diamond cubic Si, complex of a substitutional Zn impurity and a substitutional Sn impurity, charge -1, spin 1/2, about C3v symmetry, nucleus: Si with 4 Si at 2.35 to 2.36 Å, 7.67 Å from the atom with the most spin, mean of 3 alike
functional: DFT-HSE06
Voronoi spin population of the atom: 0.013 electrons
s contribution to the site's PAW-sphere spin magnetisation: 0.001 electrons
local p-channel spin population (PAW-sphere projection): 0.005 electrons